Computed values

With hybrid DFT (HSE06), we obtain for CoRuCu16 in C2/m (remark: doubtful: the cells may be in different spin or electronic states, so their differences needn't come from the stated change) a mixing energy relative to CoCu8 and RuCu8 in the I4/mmm structure of -15.19 meV/atom. With DFT (r2SCAN), we obtain for the (100) surface of Mn3Co4Ga in I4/mmm (6.0 Å film) a vacuum work function of 4.50 eV. Calculations on the Cu_Ag defect (site 1 of 3) in Y3Ag4InS8 in C2/m, monoclinic (substituted fraction x = 1/8) with hybrid DFT (HSE06) yield a theoretical widest DOS gap near the Fermi level E_F of 1.978 eV and a theoretical energy gap between occupied and unoccupied states of 1.978 eV. Calculations on the (110) surface of TaMnRuGa in F-43m (8.5 Å film) with hybrid DFT (HSE06) yield a max. atomic spin moment m_s of 4.039 μB. Calculations on a neutral Ag-on-Zn antisite in Sc4Ag2ZnAl in R-3m (32-atom cell, from the pure elements) with DFT (LDA) (remark: doubtful: it includes the strain energy of another functional's geometry) yield a defect formation enthalpy ΔH_f of -0.06 eV. With DFT (PBEsol), we obtain for the Li_Ag defect in TbAgCu4 in F-43m, cubic (substituted fraction x = 1/4) a D(E) averaged from about 0.4 eV below to about 0.4 eV above E_F of 1.471 states/eV per atom, a spin polarization ratio near the Fermi energy of -68.06 %, a cell spin magnetic moment of 23.82 μB and a max. atomic spin moment m_s of 5.920 μB. Calculations on the (001) face of ScIrGa2 in P21/m, monoclinic (14.4 Å thick film) with DFT (PBEsol) yield a D(E) averaged from about 0.2 eV below to about 0.2 eV above E_F of 0.586 states/eV per atom. Calculations on the (101) face of La2Zr2O5Te2 in I4/mmm, tetragonal (4.1 Å thick film) with HISS (remark: doubtful: it includes the strain energy of another functional's geometry) yield an E_surf of 0.79 J/m2. Calculations on the Br_O defect (1-fold site) in α-vanadium(V) oxide (substituted fraction x = 1/20) with DFT (PBEsol) yield a substitution energy of 1.99 eV. With r2SCAN+rVV10, we obtain for the (001) face of WCr in Imma, orthorhombic (4.3 Å thick film) a vacuum work function of 4.77 eV. With DFT (r2SCAN), we obtain for a (100) thin film of IrSn4 (≈13 Å thick, Sn → Ge substitution at the outermost Sn sites) a D(E) averaged from about 0.2 eV below to about 0.2 eV above E_F of 0.405 states/eV per atom. Calculations on ScCuOS in P4/nmm, tetragonal with MACE-MPA-0+D3(BJ) (machine-learned potential) yield a ΔH_f of -2.04 eV/atom. Calculations on the (010) face of In5N2AsSb2 in Cm, monoclinic (8.0 Å thick film) with hybrid DFT (HSE06) yield an ionisation energy of 5.17 eV. With hybrid DFT (HSE06), we obtain for Al6N2P3As in Cm, monoclinic a theoretical energy gap of 1.18 eV. Calculations on Cu substituting for Cd in Mg2Cd2Se3Te in C2 (1 in 8) with DFT (PBEsol) (remark: doubtful: the moment doesn't fit the electron count, so bands are partly filled on this k-mesh) yield a cell spin magnetic moment of 0.718 μB and a max. atomic spin moment m_s of 0.204 μB. With HSE12, we obtain for the Ti_In defect in L12 Pt3In (substituted fraction x = 1/8) a D(E) averaged from about 0.4 eV below to about 0.4 eV above E_F of 0.482 states/eV per atom. Calculations on B substituting for N in ZrTa2N in P4/nmm (1 in 8) with hybrid DFT (HSE06) yield a D(E) averaged from about 0.4 eV below to about 0.4 eV above E_F of 0.483 states/eV per atom. Calculations on the (001) surface of CoCrP2 in P21/m (11.6 Å film) with hybrid DFT (HSE06) yield a D(E) averaged from about 0.2 eV below to about 0.2 eV above E_F of 0.468 states/eV per atom. Calculations on the (100) surface of TaIr in I41/amd (9.7 Å film) with DFT (r2SCAN) yield a D(E) averaged from about 0.2 eV below to about 0.2 eV above E_F of 0.723 states/eV per atom. Calculations on B2 WMo in Pm-3m with r2SCAN+SOC yield a D(E) averaged from about 0.4 eV below to about 0.4 eV above E_F of 0.472 states/eV per atom. Calculations on the (001) face of Hf4TaN4 in I4/m, tetragonal (9.1 Å thick film) with DFT (r2SCAN) yield a ⟨d_NN⟩ of 2.179 Å, a distance between the top and bottom atomic planes of the slab of 6.960 Å and a min. internuclear distance of 2.156 Å. Calculations on Nb6Cr2Sn in Imm2 with DFT (r2SCAN) yield a D(E) averaged from about 0.4 eV below to about 0.4 eV above E_F of 0.999 states/eV per atom and a mixing energy relative to Nb8Sn and Cr8Sn in the I4/mmm structure of 33.45 meV/atom. Calculations on a (001) thin film of LaIrGe (film thickness ~10 Å, plane indexed on the ordered lattice) with hybrid DFT (HSE06) yield a theoretical energy gap of 0.00 eV. With DFT (PBEsol), we obtain for the V_Mn^{0} defect in Rb2MnCl5Br in I4mm, tetragonal (36-atom supercell, elemental reference states) a defect formation enthalpy ΔH_f of 4.94 eV. Calculations on trirutile nickel tantalate with hybrid DFT (HSE06) yield a theoretical energy gap of 4.30 eV. Calculations on the (001) face of SrP2 in P21/c, monoclinic (5.9 Å thick film) with sX-LDA (remark: doubtful: it includes the strain energy of another functional's geometry) yield an E_surf of 0.67 J/m2. Calculations on GaAl3B2P6 in C2 with hybrid DFT (HSE06) yield a theoretical widest DOS gap near the Fermi level E_F of 1.596 eV and a theoretical energy gap between occupied and unoccupied states of 1.596 eV. With DFT (r2SCAN), we obtain for the C_N defect (next to 6 Nb) in HfTa2Nb3N6 in P-6m2, hexagonal (substituted fraction x = 1/24) a substitution energy of 1.17 eV. Calculations on the V_Ir^{0} defect in LaIrAuAl5 in Imm2, orthorhombic (32-atom supercell, elemental reference states) with PET-OMAD-S (machine-learned potential) yield a defect formation enthalpy ΔH_f of 2.82 eV. Calculations on the V_Ga^{0} defect in Ti2MnRh2CuGa2 in P-4m2, tetragonal (32-atom simulation cell) with DFT (r2SCAN) yield an average outward relaxation of the first-neighbor shell around the defect of -0.044 Å and a displacement d_max of the most displaced host atom of 0.112 Å. With DFT (PBEsol), we obtain for a (100) thin film of Fr2SnI4 (about 9 Å thick, orientation given in the ordered crystal's axes, with bromine in place of the outermost iodine) an EA of 3.28 eV. Calculations on the (11-20) face of V4GeSiN2 in P-6m2, hexagonal (7.3 Å thick film) with r2SCAN+D3(BJ)-ATM+SOC yield a D(E) averaged from about 0.2 eV below to about 0.2 eV above E_F of 0.776 states/eV per atom.